With r²SCAN+rVV10, we obtain for Nb2Te (niobium telluride) (C2/m) an average surface energy of the equilibrium crystal shape of 1.02 J/m², a Wulff area fraction of the main facet family of 43 %, an equilibrium morphology flatness of 1.47, a degree of elongation of the equilibrium particle shape of 1.4, a Wulff shape sphericity Ψ of 0.84 and a ΔEf (5 nm particle) of -0.157 eV per atom.
Calculations on the (310) surface of Ba4O3 (barium oxide) (Pm-3m) with r2SCAN meta-GGA yield a surface energy per unit area of 0.37 J/m².